Computed values

At the HSE level, O_i close to the Ge(001)–HfO2 boundary (1.1 Å into the Ge from interface 1, the upper (001) face of Ge against HfO2, bonded to 2 Ge at charge +2, bonded to 1 Ge + 1 Hf at charge -2) (remark: one site in one model; a metastable level; includes a wider rearrangement of the stack; its rebonding leaves an atom further out short of a bond; not converged with the cell's size; its depth differs with its charge; this method missed its lab check) shows an ε_vert(-1→-2) − EV(Ge) of 0.74 eV, a Franck-Condon relaxation energy in charge state -2 after the vertical transition from -1 of 0.30 eV and a ΔQ between the relaxed geometries of charge states -1 and -2 of 3.6 amu^½ Å.
At the HSE level, a missing Ge atom close to the Al2O3/Ge(001) heterointerface (4.7 Å inside the Ge from Ge/Al2O3 interface 1 (top (001) face of Ge), site with 4 bonds to Ge) (remark: one site in one model; not converged with the cell's size; this method missed its lab check) shows an ε_vert(-2→-3) − EV(Ge) of 0.63 eV, a Franck-Condon relaxation energy in charge state -3 after the vertical transition from -2 of 0.07 eV, an ε_vert(-3→-2) − EV(Ge) of 0.48 eV, a Franck-Condon relaxation energy in charge state -2 after the vertical transition from -3 of 0.08 eV and a ΔQ between the relaxed geometries of charge states -2 and -3 of 1.7 amu^½ Å.
According to HSE, O-vacancy defect near the interface between GeO2 and Ge(111) (distance to interface 1 = 3.6 Å, in a-GeO2, Ge coordination number 2) (remark: one site in one model; one charge is only metastable; this method missed its lab check; includes rebonding) has an ε_vert(-1→0) − EV(Ge) of 0.22 eV, a Franck-Condon relaxation energy in charge state 0 after the vertical transition from -1 of 1.37 eV and a ΔQ between the relaxed geometries of charge states 0 and -1 of 9.4 amu^½ Å.